Calculated properties

1. 4H-CSi, phosphorus substitutional on silicon adjacent to a vanadium substitutional on silicon, 4H polytype, charge +1, spin 1/2, on the quasi-cubic site of Si and the quasi-cubic site of Si, about C1 symmetry, nucleus: V with 4 C at 1.95 to 2.00 Å, part of the defect and with the most spin: HSE06 hybrid DFT (remark: transition-metal guests' couplings missed their lab check; the orbital term is left out, and may be large) isotropic part of the ⁵¹V A tensor -60.9 MHz, dipolar ⁵¹V hyperfine coupling T (A∥ = a_iso + 2T) -81.8 MHz